DFT results

| Crystal | Functional | Remark | Reaction threshold energy from thermochemistry at 0 K [eV] |
|---|---|---|---|
| gas-phase ion-pair formation e⁻ + SiMe3(NEt2) → SiMe2(NEt2)⁺ + CH3⁻ + e⁻ | B2GP-PLYP-D3(BJ)//ωB97X-D3(BJ) | not checked against measurements | 9.06 |
| gas-phase dissociative electron attachment e⁻ + SiH2(nPr) → SiH2⁻ + nPr | PBE0-D3(BJ)//ωB97X-D3(BJ) | not checked against measurements | 1.51 |